First-principles data

According to hybrid DFT (HSE06), a regular Si-Si bond with added 2 F near the interface of SiO2 on Si(001) (model 3) (1.6 Å deep in Si, measured from interface 1) (remark: one site in one model; shallow levels aren't counted) has a q for all E_F within the Si band gap of 0.00 e.